DFT results

We ran DFT (r2SCAN) on interstitial Cu in amorphous Sc2O3 (mean over sites, Fermi level at the valence band's top, against fcc Cu) (remark: the same calculation in HSE06 failed its lab check; a learned potential made the glass) and found that its formation energy in charge state +3 is -2.64 eV.
When copper replacing aluminum in a-O-Al-Hf (25 at.% Al and 12.5 at.% Hf, balance O) (site-mean value, Fermi energy at the valence band edge, chemical potentials from face-centered cubic copper and face-centered cubic aluminum) is calculated with DFT (r2SCAN) (remark: the same calculation in HSE06 failed its lab check; a learned potential made the glass), the formation energy in charge state +1 is 7.11 eV, the formation energy in charge state 0 is 7.25 eV, the formation energy in charge state -1 is 8.28 eV and the formation energy in charge state -2 is 11.28 eV.
We ran DFT (r2SCAN) on a silver interstitial in a-O-Ta (28.6 at.% Ta, balance O) (averaged over sites, Fermi level at the valence band maximum, referenced to fcc Ag) (remark: the same calculation in HSE06 failed its lab check; a learned potential made the glass) and found that its formation energy in charge state +3 is -2.26 eV, its formation energy in charge state +2 is -2.15 eV, its formation energy in charge state +1 is -1.67 eV, its formation energy in charge state 0 is 2.15 eV and its formation energy in charge state -1 is 5.69 eV.
We ran hybrid DFT (HSE06) on fluorine replacing nitrogen in a-Si-N-O (40 at.% N and 20 at.% O, balance Si) (averaged over sites, E_F = E_VBM, relative to F2 and N2 molecules) (remark: this method failed its lab check in oxides; a learned potential made the glass; a lower structure may be missing; the carrier often lies away from the defect) and found that its formation energy in charge state 0 is -0.48 eV.
We ran DFT (r2SCAN) on a carbon interstitial in a-O-Ge (33.3 at.% Ge, balance O) (site-averaged, E_F at VBM, referenced to graphite) (remark: the same calculation in HSE06 failed its lab check; a learned potential made the glass) and found that its formation energy in charge state 0 is 2.28 eV and its formation energy in charge state -1 is 6.33 eV.
When copper replacing hafnium in a-O-Hf (33.3 at.% Hf, balance O) (Δμ_Cu = 0 (fcc), Δμ_Hf = 0 (hcp), E_F − E_VBM = 0, site average) is calculated with DFT (r2SCAN) (remark: the same calculation in HSE06 failed its lab check; a learned potential made the glass), the formation energy in charge state -1 is 11.49 eV, the formation energy in charge state -2 is 12.74 eV and the formation energy in charge state -3 is 15.51 eV.
We ran DFT (r2SCAN) on Cr on Mg's site in amorphous MgAl2O4 (mean over sites, Fermi level at the valence band's top, against bcc Cr and hcp Mg) (remark: the same calculation in HSE06 failed its lab check; a learned potential made the glass) and found that its formation energy in charge state +3 is 0.45 eV, its formation energy in charge state +2 is -0.15 eV, its formation energy in charge state +1 is 0.34 eV, its formation energy in charge state 0 is 2.63 eV and its formation energy in charge state -1 is 6.89 eV.
We ran hybrid DFT (HSE06) on a chlorine interstitial in a-O-La-Hf (18.2 at.% La and 18.2 at.% Hf, balance O) (site-averaged, E_F − E_VBM = 0, Cl2 molecules as the reservoir) (remark: this method failed its lab check; a learned potential made the glass) and found that its formation energy in charge state 0 is 1.19 eV and its formation energy in charge state -1 is 2.09 eV.
When phosphorus replacing gallium in a-O-In-Ga-Zn (14.3 at.% In, 14.3 at.% Ga and 14.3 at.% Zn, balance O) (⟨E_f⟩ over sites, E_F = 0 relative to VBM, elemental references b-P (black) and α-Ga) is calculated with DFT (r2SCAN) (remark: the same calculation in HSE06 failed its lab check; a learned potential made the glass; only 3 of 6 sites gave a value), the formation energy in charge state 0 is 0.00 eV.
When ruthenium replacing silicon in a-SiN (atomic ratio Si:N = 42.9:57.1) (site average, E_F = 0 at the VBM, chemical potentials from hcp Ru and elemental Si) is calculated with DFT (r2SCAN) (remark: the same calculation in HSE06 failed its lab check in oxides; a learned potential made the glass), the formation energy in charge state +2 is 5.19 eV, the formation energy in charge state +1 is 4.79 eV, the formation energy in charge state 0 is 5.04 eV, the formation energy in charge state -1 is 6.46 eV and the formation energy in charge state -2 is 8.66 eV.
We ran DFT (r2SCAN) on selenium replacing aluminum in a-Al-N (50 at.% N, balance Al) (site-averaged, E_F at the VBM, chemical potentials from trigonal Se and fcc Al) (remark: the same calculation in HSE06 failed its lab check in oxides; a learned potential made the glass) and found that its formation energy in charge state +3 is 6.07 eV, its formation energy in charge state +2 is 5.72 eV, its formation energy in charge state +1 is 5.40 eV and its formation energy in charge state 0 is 6.21 eV.